First-principles data

Crystal	Symmetry	Case	Theory	Remark	Result
Ag1 Ba1 Mg1(100) surface	P4/nmm	9.4 Å film	HSE06 hybrid DFT	doubtful	density of states within about 0.2 eV of the Fermi energy 0.497 states/eV per atom
Al4 As1 Ga3 P6	R3m	neutral vacancy on the Ga sublattice (V<sub>Ga</sub>) (next to 3 As and 1 P), 56-atom cell, from the pure elements	DFT (PBEsol)	doubtful	formation enthalpy 3.27 eV
La5Sn3O	P63/mcm	Si substituting for Sn, 1 in 12	HSE06 hybrid DFT	-	substitutional energy 0.52 eV
N15 O1 Pd8	R-3	close pair	PET-MAD-S 1.6 (machine-learned potential)	-	defect–defect interaction energy (negative if attractive) 0.002 eV
Pd3PtNi4Ge2Ti2	I4mm	-	MACE-MPA-0 (machine-learned potential)	-	largest normal-mode wavenumber at the simulation cell's Brillouin-zone center 273.4 cm^-1
Ba2Sr2ZnHgBi4	Cm	-	PET-OMat-S+D3(BJ) (machine-learned potential)	-	Voigt–Reuss–Hill shear modulus 15.36 GPa; E<sub>VRH</sub> 39.25 GPa; largest normal-mode wavenumber at the simulation cell's Brillouin-zone center 146.4 cm^-1; excess enthalpy over a mechanical mixture of Cmc21 BaSrZnBi<sub>2</sub> and Cmc21 BaSrHgBi<sub>2</sub> 2.383 meV/atom; ν<sub>VRH</sub> 0.277; v<sub>L</sub> (polycrystal) 2.614 km s⁻¹
ordered Ga<sub>0.2</sub>Al<sub>0.8</sub>P<sub>0.4</sub>As<sub>0.6</sub>	R3m	-	r2SCAN meta-GGA	-	theoretical smallest direct gap 2.023 eV
Ag2 Au9 Sr3	C2/m	Zn substituting for Au (Zn<sub>Au</sub>) (8-fold site), 1 in 18	r2SCAN meta-GGA	-	substitutional energy -0.04 eV
In2CrTeO8	Cmmm	(010) surface, 6.9 Å film	DFT (PBEsol)	-	magnetic moment per atom 0.16 μB/atom
Cu3 Sn1	-	(111) slab, about 9 Å thick	WC	-	density of states within about 0.2 eV of the Fermi energy 0.437 states/eV per atom
Cs5 Cu1 Sb2(11-20) surface	R-3m	9.5 Å film	DFT-LDA	-	ionization energy 2.42 eV
Ag4 Pd1 Sn1(110) surface	C2/m	7.6 Å film	HSE06 hybrid DFT	doubtful: it includes the strain energy of another functional's geometry	E<sub>surf</sub> 0.85 J/m²
Ag2 La1 Sn2(100) surface	I4/mmm	9.0 Å film	PET-OMAD-S (machine-learned potential)	-	E<sub>surf</sub> 0.89 J/m²
Ag1 Al3 Ti1	R3m	neutral Al on the Ti site (Al<sub>Ti</sub>), 35-atom cell	DFT-LDA	-	density of states within about 0.4 eV of the Fermi energy 0.505 states/eV per atom
Li2IrI6	P-31m	-	SCAN+rVV10	-	atomic volume 31.1 Å³ per atom
ordered Ga<sub>0.4</sub>Al<sub>0.6</sub>P<sub>0.6</sub>Sb<sub>0.4</sub>	Imm2	-	PET-OMat-S (machine-learned potential)	without LO-TO splitting	highest optical phonon frequency at Γ 408 cm^-1
Hf3 S4 Te2	P-3m1	neutral interstitial H atom (H<sub>i</sub>), 36-atom cell	r2SCAN meta-GGA	-	density of states within about 0.4 eV of the Fermi energy 0.235 states/eV per atom
NiB	Cmcm	(001) surface, 7.4 Å film	r2SCAN meta-GGA	-	vacuum work function 5.20 eV
ordered NbMoS<sub>1.5</sub>Se<sub>2.5</sub>	P3m1	Ta substituting for Nb (Ta<sub>Nb</sub>) (site 2 of 2), 1 in 6	HSE06 hybrid DFT	-	density of states within about 0.4 eV of the Fermi energy 0.365 states/eV per atom
Co1 Pd2 Pt1 Se6	R-3	-	r²SCAN+rVV10	-	density of states within about 0.4 eV of the Fermi energy 0.515 states/eV per atom; excess enthalpy over a mechanical mixture of R-3 CoPd<sub>3</sub>Se<sub>6</sub> and R-3 CoPt<sub>3</sub>Se<sub>6</sub> 29.13 meV/atom
Co1 Fe1 Sb4(110) surface	P2/m	11.2 Å film	DFT (PBEsol)	-	mean nearest-neighbour distance 2.463 Å; geometric slab thickness excluding atomic radii 9.249 Å; smallest interatomic separation 2.425 Å
Au1 C4 Nb8 Sn3	Imm2	-	r2SCAN meta-GGA	-	ρ 8.907 g/cm³; mean nearest-neighbour distance 2.379 Å; unit-cell edge length a 3.223 Å; b lattice parameter 27.94 Å; lattice constant c 5.567 Å; average distance d<sub>avg</sub> from Au to the 12 nearest atoms 3.096 Å
LaPdAgSn2	P4/nmm	(100) surface, 9.1 Å film	DFT (PBEsol)	-	vacuum work function 4.11 eV
L21 NbCo<sub>2</sub>Al	-	Cd substituting for Co (Cd<sub>Co</sub>), 25% Cd	DFT-LDA	-	density of states within about 0.4 eV of the Fermi energy 0.784 states/eV per atom; spin polarization around the Fermi energy -12.64 %; total spin moment m<sub>s</sub> of the cell 1.522 μB; largest on-site spin moment 0.786 μB
Bi1 Sb1 Zr6	Pm-3	Ag substituting for Bi (Ag<sub>Bi</sub>), 1 in 4	HSE06 hybrid DFT	-	density of states within about 0.4 eV of the Fermi energy 0.973 states/eV per atom
Cl1 Co1 F1	P2<sub>1</sub>/m	free-standing 2D crystal, 2 layers	r²SCAN+rVV10	-	reciprocal of the direction-averaged inverse hole effective mass 5.274 m_0; largest on-site spin moment 2.633 μB
YNiGe	Pnma	neutral B interstitial, 24-atom cell	HSE06 hybrid DFT	-	density of states within about 0.4 eV of the Fermi energy 0.337 states/eV per atom
Pb6 Se5 Te1(10-10) surface	P-3m1	3.8 Å film	MS0	-	ionization energy 4.54 eV
Cu1 In1 Rh1 Zr1(110) surface	F-43m	11.3 Å film	r2SCAN meta-GGA	-	E<sub>surf</sub> 1.54 J/m²
ordered GeS<sub>0.4</sub>Se<sub>0.4</sub>Te<sub>0.2</sub>(11-20) surface	R3m	7.8 Å film	HSE12+SOC	-	theoretical smallest direct gap 1.626 eV
Ca1 Sc1 Sn6	P4/mmm	-	DFT (PBEsol)	-	density of states within about 0.4 eV of the Fermi energy 0.464 states/eV per atom
HfPd2Cu	Pmmn	-	HSE06 hybrid DFT	doubtful: it includes the strain energy of another functional's geometry	formation energy per atom -0.74 eV atom⁻¹